Simulation summary

Compound, System, Method, Remark, Result
surface reaction O2(ad) → 2 O(ad) on Ru(0001) with coadsorbed C2H5 (2.9 nm⁻²), supercell area of 1.02 nm², harmonic transition-state theory on rev-vdW-DF2, "this method missed its lab check on clean surfaces' barriers; an adsorbed state may be short-lived; it may split as it lands; the layer rearranges into a higher form than its reference, and a lower one may exist; the search may have missed a lower arrangement of the layer; no saddle, as the path falls straight to the products", "log10(k_1/s⁻¹), forward step, T = 200 °C 11.1; log10(k_1/s⁻¹), forward step, T = 300 °C 11.6; log10(k_1/s⁻¹), forward step, T = 400 °C 11.8"
the reaction CH2CHCCH* → CH2CHCC* + H* on Mo(110), -, harmonic transition-state theory on RPBE//rev-vdW-DF2, -, "log10(k_1/s⁻¹), forward step, T = 200 °C 2.3; log10(k_1/s⁻¹), forward step, T = 300 °C 4.2; log10(k_1/s⁻¹), forward step, T = 400 °C 5.6; base-10 logarithm of the per-site reverse rate constant in s⁻¹ at 300 °C and unit coverages 3.6; log10 of the reaction probability per gas-surface collision at 300 °C 0.0"